{"formula": "ScBr3 adsorbed on Al/Sc-terminated Al3Sc(111) precovered with 3.4 CH3CH(CH2)CH3 per nm²", "case": "1.16 nm² cell", "xc": "rev-vdW-DF2", "remark": "the layer rearranges into a higher form than its reference, and a lower one may exist", "closest Sc(ads)–Al(surf) contact [Å]": 2.85, "closest Br(ads)–Sc(surf) contact [Å]": 2.73, "longest scandium-bromine bond length in the adsorbate [Å]": 2.63}